First-principles data

Zr2MoRh3 (#166), -3% (0001) biaxial strain
functional: PBEsol
mean density of states in a window of roughly ±0.2 eV centred on EF: 0.818 states/eV per atom

ordered NbS1.5Se0.5 (#156), +1% (0001) biaxial strain
functional: PBE+D3(BJ)
mean density of states in a window of roughly ±0.2 eV centred on EF: 0.900 states/eV per atom
strain energy: 2.409 meV atom⁻¹
direction-averaged in-plane stress σip (positive for tension): 2.152 GPa